First-principles data

formula	space group	system	theory	remark	E_surf [J m⁻²]
ZrTi₂N₃	#71	(001) face, 4.6 Å thick	PET-OMAD-S (machine-learned potential)	-	3.31
AuGaTe₂	#160	(112̄0) face, 9.1 Å thick	PBE	-	0.09
In₂PBi	#160	(112̄0) face, 4.4 Å thick	PET-MAD-S 1.6 (machine-learned potential)	-	0.34
PtAu	#123	(101) face, 3.7 Å thick	PBE	-	1.58
CaZrS₃	#62	(010) face, 3.7 Å thick	LDA	doubtful: it includes the strain energy of another functional's geometry	0.60
Pb2SSe	P4/mmm	(110) surface, 12.0 Å film	PBE	doubtful: it includes the strain energy of another functional's geometry	0.14
ordered Zn₀.₅Hg₀.₅Te	#160	(112̄0) face, 4.5 Å thick	PBE+D3(BJ)	doubtful: it includes the strain energy of another functional's geometry	0.28
Sc₂CSe	#160	(112̄0) face, 9.5 Å thick	PBE	-	0.62
HfZr₂N₃	#12	(010) face, 4.8 Å thick	r²SCAN	doubtful: it includes the strain energy of another functional's geometry	3.03
fluorite-type CoSi₂	#225	(110) face, 7.6 Å thick	PBE	-	1.70
Nb3B2	P4/mbm	(100) surface, 6.2 Å film	LDA	doubtful: it includes the strain energy of another functional's geometry	3.60
rock-salt CdS	Fm-3m	(110) surface, 9.5 Å film	WC	doubtful: it includes the strain energy of another functional's geometry	0.74